formula	system	theory	remark	result
clean AlN(10-10) surface	reaction Zn(C2H5)2(g) → ZnC2H5* + C2H5* (dissociative adsorption; ZnC2H5 goes to the N atom and C2H5 to the Al atom) at two bonded surface atoms (bare Al and bare N), cell area 1.23 nm²	r2SCAN+rVV10	charges from the smooth valence density	Bader net charge of the atoms supplied by the gas, with the products adsorbed -0.24 e
β-Si3N4(0001) with 6.0 Cl and 6.0 NH per nm²	etch step (*N)2SiCl2 + HCl(g) → (*N)SiCl3 + *NH (HCl breaking the Si-N back bond; once the site has reacted with 1 HCl; the site also has a dative bond to *NH2), 1.50 nm² cell	r2SCAN+rVV10	other bonds change too; the saddle covers only a later part of the step; charges from the smooth valence density	total Bader charge Q of the gas-derived atoms in the TS structure -0.06 e
α-cristobalite SiO2(101) slab with 4.9 single Si–OH groups per square nanometer of surface	reaction O-H* + W(NtBu)2(NMe2)2 → O-W(NtBu)(NHtBu)(NMe2)2* (addition across a double bond), cell area 1.63 nm²	r2SCAN+rVV10	charges from the smooth valence density	Bader net charge of the atoms supplied by the gas, with the products adsorbed 0.36 e
uncovered Cu2O (111) crystal face	etch step HBr(g) → Br (on 1 Cu) + H (on 1 O), with the surface's Cu-Cu formed, and Cu-Cu parted (HBr splitting its H-Br bond, starting over Cu and O), cell area 1.24 nm²	r2SCAN+rVV10	the surface is metastable, as it has a lower form; charges from the smooth valence density	total Bader charge Q of the gas-derived atoms in the adsorbed-product structure 0.15 e
4H-SiC(11-20) (rest of the surface covered with H)	reaction GeH4(g) → GeH3* + H* (dissociative adsorption; GeH3 goes to the C atom and H to the Si atom) at two bonded surface atoms (bare Si and bare C), cell area 1.07 nm²	r2SCAN+rVV10	charges from the smooth valence density	Bader net charge of the atoms supplied by the gas, at the transition state -0.09 e; Bader net charge of the atoms supplied by the gas, with the products adsorbed -0.30 e